Simulation summary

Formula & Symmetry & Method & Bulk elastic modulus [GPa] \\
\hline
SrPt2Ag3 & P6/mmm & DFT (PBEsol) & 112 \\
CaZnSn & C2/m, monoclinic & PET-MAD-S 1.6 (machine-learned potential) & 48 \\
CaGeS2 & Pm, monoclinic & DFT (PBEsol) & 51 \\
K2ZrF6 & P-31m, trigonal & DFT (PBEsol) & 31 \\
Zr5Nb3 & P4/mmm, tetragonal & DFT (PBEsol) & 114 \\
Ga3AlAs3Sb & R3m, rhombohedral & PET-MAD-S 1.6 (machine-learned potential) & 60 \\
KHg2AlS4 & I222, orthorhombic & PET-MAD-S 1.6 (machine-learned potential) & 26 \\
ZrRu4Al3 & P4/mmm, tetragonal & MACE-MPA-0 (machine-learned potential) & 190 \\
Cs3SeO4F & P-43m, cubic & SevenNet-0 (machine-learned potential) & 20 \\
IrAgCu2Al4 & P3m1, trigonal & DFT (PBEsol) & 137 \\
LiYTe2 & I41/amd, tetragonal & DFT-LDA & 45 \\
RbNaGa2Si2 & P4mm & PET-OMat-S (machine-learned potential) & 15 \\